DFT results

When a C atom (in C9H21O3Ti; bonded to 3 H and C; one of 6 alike) of the adsorbed product of the step O-SiMe3* + Ti(OiPr)4 → O-Ti(OiPr)3* + SiMe3(OiPr) (earlier: SiMe3(NMe2) binds at O-H and loses NMe2 as HNMe2) on α-cristobalite SiO2(101) with 4.9 single silanols per nm² (coverage 0.61 per nm²) is calculated with r2SCAN ΔSCF on r2SCAN+rVV10 geometries (remark: not checked against measurements; the product may have lower forms), the core-level C 1s binding-energy shift (relative to C bonded to 3 H and C in gaseous Ti(OiPr)4) is 0.09 eV, the initial-state part of the C 1s shift (relative to C bonded to 3 H and C in gaseous Ti(OiPr)4) is 0.67 eV and the final-state (screening) part of the C 1s shift (relative to C bonded to 3 H and C in gaseous Ti(OiPr)4) is -0.58 eV.

We ran HSE06-D3(BJ)//r2SCAN+rVV10 on the reaction O-H* + BH3 → O-BH2* + H2 (first ligand exchange) on (1̄11) surface of monoclinic HfO₂, hydroxylated with 2.3 terminal and 2.3 bridging OH per nm² (1.31 nm² cell) (remark: other bonds change too) and found that its calculated transition-state bandgap of the thin slab with surface states included is 5.91 eV, its calculated thin-slab band gap including surface states after the reaction and removal of any gaseous product is 5.68 eV, its highest occupied orbital energy E_HOMO of the reacted slab (vacuum level at zero, any gaseous product desorbed) is -7.53 eV and its energy of the slab's lowest unoccupied state relative to the vacuum level after reaction and removal of any gas-phase product is -1.85 eV.